Simulation summary

alpha-manganese(II) selenide by PBEsol (remark: not the ground state) => net spin moment 2.16 μB per atom
Sr2Y2Ag2SeSTe4 in Amm2, No. 38 by r2SCAN => harmonic average of the effective mass of holes over crystal directions 0.401 m0
HfSeTe in P-3m1, No. 164 by LDA => electronic DOS in a window of about ±0.4 eV centered on the Fermi energy 0.236 states/eV per atom
YbNiPtAs2 in Cmme, No. 67, (1,1) superlattice by PBEsol (remark: doubtful: the average over energy may be far from the value at the Fermi level itself, and can even change the other way) => electronic DOS in a window of about ±0.4 eV centered on the Fermi energy 1.912 states/eV per atom
ScInN2 in P-4m2, No. 115, (1,1) superlattice by PBEsol => mean high-frequency relative permittivity 6.888, polarization-averaged long-wavelength refractive index 2.624
Fe3Pd4Ni in I4/mmm, No. 139 by MACE-MPA-0 (machine-learned potential) => cell volume per atom 13.9 Å^3/atom
GdIr3C in Pm-3m, No. 221 by r2SCAN (remark: doubtful: it includes the strain energy of another functional's geometry) => E_form -0.21 eV/atom
Ba4CuAuAs2 in P4/mmm, No. 123, (1,1) superlattice by r2SCAN => computed energy gap 0.58 eV
CoNi3Se2S2 in Cmm2, No. 35, (1,1) superlattice by r²SCAN+rVV10 => electronic DOS in a window of about ±0.4 eV centered on the Fermi energy 0.669 states/eV per atom, near-E_F spin polarization 27.69 %, largest on-site spin moment 1.538 μB, orbital magnetic moment μ_L of the most magnetic species 0.055 μB
TaNbCSe2, 2D sheet, 180°-twisted bilayer, Se-on-C stacking by LDA => electronic DOS in a window of about ±0.2 eV centered on the Fermi energy 0.230 states/eV per atom
AlInGa2As4 in Pm, 1 + 1 superlattice by HSE06 => average bond length from In to its 4 closest atoms 2.589 Å, average bond length from Al to its 4 closest atoms 2.470 Å
Ni2AsSe2, 2D sheet, 180°-twisted bilayer, Se-on-As stacking by HSE06+D3(BJ) => computed energy gap 0.00 eV
CuNi in P-3m1, 4 + 4 superlattice by vdW-DF => net spin moment 0.25 μB per atom
VPdAu in Pmmn, No. 59, (2,2) superlattice by PBEsol => E_form -0.18 eV/atom
Pb3SnSeSTe2 in Pm, No. 6, (2,2) superlattice by r2SCAN (remark: doubtful) => harmonic average of the effective mass of holes over crystal directions 0.194 m0
Ru3AsP in P3m1, No. 156, (1,1) superlattice by LDA => cell volume per atom 14.0 Å^3/atom
Nb6TeS in P-3, 3 + 3 superlattice by PET-OMAD-S (machine-learned potential) => E_form -0.22 eV/atom
BaSrO4 in P-1, No. 2, (2,2) superlattice by AM05 (remark: doubtful) => harmonic average of the effective mass of holes over crystal directions 3.889 m0
Zr2MnZn in P4/mmm, No. 123 by r2SCAN => electronic DOS in a window of about ±0.4 eV centered on the Fermi energy 0.656 states/eV per atom
HfZrGe2Se8 in I-4, No. 82 by r2SCAN => E_form -0.72 eV/atom
Au3PdIn in P3m1, No. 156 by HSE06 => electronic DOS in a window of about ±0.4 eV centered on the Fermi energy 0.270 states/eV per atom
KNaCu2TeSe in P3m1, 1 + 1 superlattice by PBEsol => elastic Debye temperature θ_D 246.2 K
TaNbPd in P4/mbm, 1 + 1 superlattice by TM => electronic DOS in a window of about ±0.4 eV centered on the Fermi energy 0.931 states/eV per atom
ZrTiSe2H2Br2 in R3m, No. 160, (1,1) superlattice by rev-vdW-DF2 => computed energy gap 1.14 eV
indium(III) nitride in P42/mnm, No. 136 by SCAN (remark: doubtful: the gap is so narrow that the bands may be crossed or inverted) => computed energy gap 0.09 eV [experimental value: InN (wurtzite, P63mc): band gap = 0.7 eV (298 K, approximate)]
Rb2CaMgSb2 in P-4m2 by r2SCAN => a 5.124 Å, cell length c 8.580 Å, crystal density 3.530 g/cm^3, mean nearest-neighbour distance 3.319 Å, average bond length from Rb to its 9 closest atoms 3.927 Å
Mn2NiPdAl4 in Pmmm, 1 + 1 superlattice by WC => net spin moment 0.52 μB per atom
VFe2NiPt in P2/m, No. 10, (1,1) superlattice by PBEsol+DMFT => maximum dynamically screened moment of a d shell in the paramagnetic state 1.364 μB, largest instantaneous d-electron local moment 2.205 μB, quasiparticle mass enhancement 1/Z 2.399
Al2SeSBrCl in Pm, No. 6, (1,1) superlattice by mTASK => harmonic average of the effective mass of holes over crystal directions 1.328 m0, median energy of optical excitations 9.999 eV
NbCoSi in F-43m, No. 216 by r2SCAN => ν (Hill average) 0.262, polycrystalline longitudinal elastic wave velocity v_l 7.318 km s⁻¹, transverse elastic wave velocity in the polycrystal 4.155 km s⁻¹, elastic Debye temperature θ_D 562.8 K
Ti2RuIr in Fm-3m, No. 225 by r2SCAN => computed energy gap 0.00 eV
ZnCdSb2P2 in Pm, 2 + 2 superlattice by PBEsol => average bond length from Zn to its 3 closest atoms 2.551 Å, average bond length from Cd to its 3 closest atoms 2.743 Å